Computed values

With MACE-MPA-0 (machine-learned potential), we obtain for orthorhombic Ir2TaSc (Cmmm) a lowest zone-center optical phonon frequency (negative if imaginary) of -49.33 1/cm.
With PET-OMat-S (machine-learned potential), we obtain for V2Au (C2/m) (-2.4% uniaxial strain along [001]) an energy relative to the unstrained structure of 2.250 meV/atom and a uniaxial tensile stress (negative in compression) of -2.080 GPa.
Calculations on cubic SnLu3C (Pm-3m) with GGA-PBEsol yield an electrical resistivity at 300 K of 25.5 μΩ-cm.
Calculations on Zr5In (Cmmm) with r²SCAN yield an a-axis lattice constant of 4.467 Å, a b of 13.77 Å, a c lattice constant of 4.443 Å, a ρ of 6.939 g/cm3 and an average nearest-neighbor distance ⟨d_NN⟩ of 3.150 Å.